{"compound": "Th₃Co₄Si₄", "space_group": "Immm, no. 71", "method": "DFT-PBE", "calculated band gap [eV]": 0.0}